Computed values

PBEsol on HSE06 geometries predicts that the Mn_Ga-Li_Ga complex in GaN (gallium mononitride) (charge 0, spin 1, about Cs symmetry, nucleus: Li with 4 N at 1.98 to 2.27 Å, part of the defect, 3.24 Å from the atom with the most spin) has an isotropic hyperfine constant a(⁷Li) of 0.46 MHz, an anisotropic ⁷Li hyperfine constant b (A∥ = a + 2b) of 0.85 MHz, a quadrupole coupling constant χ(⁷Li) of -0.25 MHz and a spin density integrated over the atom's Voronoi cell of 0.004 electrons.
PBEsol on HSE06 geometries predicts that the Li_Zn-Cu_Zn complex in ZnO (zinc monoxide) (charge -1, spin 1/2, about Cs symmetry, nucleus: Li with 4 O at 1.96 to 2.03 Å, part of the defect, 3.12 Å from the atom with the most spin) has an isotropic hyperfine constant a(⁷Li) of 0.56 MHz, an anisotropic ⁷Li hyperfine constant b (A∥ = a + 2b) of 1.05 MHz, a quadrupole coupling constant χ(⁷Li) of -0.04 MHz and a spin density integrated over the atom's Voronoi cell of 0.003 electrons.